{"formula": "Sc2MgPd4In", "sg": "P4/mmm", "xc": "r²SCAN", "resistivity times mean free path along worst axis [×10⁻¹⁶ Ω m²]": 10.4}
{"formula": "ScMg3In4", "sg": "I4/mmm", "xc": "r²SCAN", "colour CIELAB (L*)": 88, "colour CIELAB (a*)": 0.00, "colour CIELAB (b*)": 1, "colour CIELAB (C*)": 1}
{"formula": "Li3Bi2PuSe6", "sg": "C2/m", "xc": "r²SCAN", "volume [Å³ per atom]": 24.4}
{"formula": "ScFeRh4Ga2", "sg": "P4/mmm", "xc": "r²SCAN", "resistivity times mean free path along worst axis [×10⁻¹⁶ Ω m²]": 70.5}